| Formula | System | Theory | Remark | Result |
|---|---|---|---|---|
| methylated amorphous SiO2 (a model of SiOCH), with 2.8 Si-CH3 and 1.4 OH per nm² | NH3 adsorbed on a full inhibitor layer of bis(dimethylamino)dimethylsilane (bound by SiMe2(NMe2)2 + H* → SiC4H12N* + C2H7N; 0.7 per nm²), 1.45 nm² cell | transition-state theory on r²SCAN+rVV10 | this method missed its lab check on layers' densities and losses; one patch of a glass that a learned potential made; the slab may have a lower form | Arrhenius activation energy of molecular desorption at 250 °C 0.25 eV; lg(A/s⁻¹) for desorption of the undissociated molecule, T = 250 °C 14.1; common logarithm of k$_{des}$ in s⁻¹ for the molecularly adsorbed species leaving intact at 150 °C 11.1; common logarithm of k$_{des}$ in s⁻¹ for the molecularly adsorbed species leaving intact at 250 °C 11.6; common logarithm of k$_{des}$ in s⁻¹ for the molecularly adsorbed species leaving intact at 350 °C 12.0; common logarithm of k$_{des}$ in s⁻¹ for the molecularly adsorbed species leaving intact at 450 °C 12.3 |
| amorphous Si3N4 with 4.3 NH2 and 4.3 NH per nm² | MoF6 adsorbed on a full inhibitor layer of acetic acid (bound by AcOH + NH2* → C2H3O2* + NH3; 4.3 per nm²), 1.16 nm² cell | transition-state theory on r²SCAN+rVV10 | not checked against measurements; one patch of a glass that a learned potential made; the slab has a lower form; with estimated vibrations | Arrhenius activation energy of molecular desorption at 400 °C 0.45 eV; lg(A/s⁻¹) for desorption of the undissociated molecule, T = 400 °C 15.3; common logarithm of k$_{des}$ in s⁻¹ for the molecularly adsorbed species leaving intact at 250 °C 11.0; common logarithm of k$_{des}$ in s⁻¹ for the molecularly adsorbed species leaving intact at 400 °C 12.0; common logarithm of k$_{des}$ in s⁻¹ for the molecularly adsorbed species leaving intact at 550 °C 12.6 |
| bare W(110) | MoCl5 adsorbed on a full inhibitor layer of trimethoxy(phenyl)silane (bound by SiPh(OMe)3 → SiC9H13O3* + ½ H2; 1.3 per nm²), less one molecule per cell,, 1.48 nm² cell | transition-state theory on rev-vdW-DF2//r²SCAN+rVV10 | not checked against measurements; with estimated vibrations | Arrhenius activation energy of molecular desorption at 400 °C 6.18 eV; common logarithm of k$_{des}$ in s⁻¹ for the molecularly adsorbed species leaving intact at 250 °C -40.9; common logarithm of k$_{des}$ in s⁻¹ for the molecularly adsorbed species leaving intact at 400 °C -27.6; common logarithm of k$_{des}$ in s⁻¹ for the molecularly adsorbed species leaving intact at 550 °C -19.2 |